Computed values

single Bi adatom at an A step (with a square microfacet) of Ti(0001) by transition-state theory on r2SCAN+rVV10 with PBEsol's prefactor (remark: this method missed its lab check on barriers) → rate per path of hopping along the step's foot (25 °C) 2.3e+08 s⁻¹, rate per path of hopping along the step's foot (100 °C) 1.3e+09 s⁻¹, rate per path of hopping along the step's foot (250 °C) 8.9e+09 s⁻¹, rate per path of hopping along the step's foot (400 °C) 2.6e+10 s⁻¹